| crystal | symmetry | system | functional | remark | surface energy [J/m²] |
|---|---|---|---|---|---|
| (1 1 0)-oriented Ni12Pt12Si22BAs surface | P1 | no spin | DFT-r2SCAN | - | 1.4 |
| (0 1 0)-oriented Sr12PbBi5PtSc5O36 surface | P1 | - | DFT-r2SCAN | - | 1.1 |
| Ca9Si4O16(O2) | P21/c | (0 0 1) slab | DFT-r2SCAN | - | 1.0 |
| (0 1 0)-oriented Si2AsH4 surface | Fddd | - | DFT-r2SCAN | - | 0.2 |
| MgHg3Se4 | P-43m | (100) surface | DFT-r2SCAN | may be polar | 1.2 |
| (1 1 1)-oriented CaY3MgInSe8 surface | Pmn21 | - | r2SCAN+rVV10 | - | 0.7 |
| (41-50)-oriented Ti6Ru7Be surface | R-3 | - | DFT-r2SCAN | - | 2.9 |
| (1 1 0)-oriented Nb36O37 surface | Cmmm | - | DFT-r2SCAN | - | 2.1 |
| (13-41)-oriented PbGe51 surface | R3 | - | DFT-r2SCAN | may be polar | 1.1 |
| (2 0 1)-oriented Lu2Ge2O7 surface | P41212 | - | DFT-r2SCAN | - | 1.6 |
| (0 0 1)-oriented GaS2 surface | P-4m2 | - | optB86b-vdW | - | 0.2 |
| (1 0 -1)-oriented Mg3Pt3Au2B surface | C2/m | - | DFT-r2SCAN | - | 1.1 |
| (1 0 -2)-oriented CuP2O6 surface | C2/c | - | r2SCAN+U+rVV10 | - | 1.0 |
| rhombohedral alite (Ca3SiO5) | - | (11-20) slab | DFT-r2SCAN | - | 1.4 |
| Pt5SnSi | P4/mmm | (112) surface | DFT-r2SCAN | - | 1.6 |
| (0 0 1)-oriented La5Sc surface | Cmcm | - | DFT (LDA) | - | 0.9 |
| PtRuP8F24 | R3m | (11-20) surface | r2SCAN+rVV10 | - | 0.1 |
| (2 1 1)-oriented Na14Tl surface | P42/mnm | - | DFT-r2SCAN | - | 0.2 |
| (1 -1 2)-oriented Bi8In3IrTa3SbO28 surface | P1 | - | DFT-r2SCAN | may be polar | 0.9 |
| (0 1 1)-oriented Li2MoO4 surface | Pnma | - | r2SCAN+U+rVV10 | perhaps lowered by a distortion | 0.5 |
| (1 1 2)-oriented HfPt5Al surface | P4/mmm | - | DFT-r2SCAN | - | 2.0 |
| Ta4BeB7 | P63/mmc | (11-22) surface | DFT-r2SCAN | - | 2.3 |
| (10-10)-oriented Hf10Ge7 surface | P-31m | - | DFT-r2SCAN | - | 1.8 |
| InGaTeO6 | P321 | (03-32) surface | DFT-r2SCAN | - | 1.4 |